Simulation summary

formula, space group, case, method, remark, "binding energy Eb between the vacancy and the Br interstitial (zero-point vibrations omitted, positive if binding is favourable) [eV]", "trapping energy of interstitial bromine at the vacancy (positive if trapping is favourable, including r2SCAN zero-point energy) [eV]"
titanium monoaluminide (TiAl), P4/mmm, "Br at a vacancy trap on the Al sublattice, 8 Ti and 4 Al around the bromine atom", RPBE on rescaled r2SCAN geometries, "not checked against measurements; run without spin, though r2SCAN would give the crystal moments", 4.23, 4.26
hafnium mononitride (HfN), Fm-3m, "Br at a vacancy trap on the Hf sublattice, 6 N and 4 Hf around the bromine atom", r2SCAN+rVV10 on rescaled r2SCAN geometries, "not checked against measurements; the small cell strains the interstitial, raising its energy", 5.26, 5.27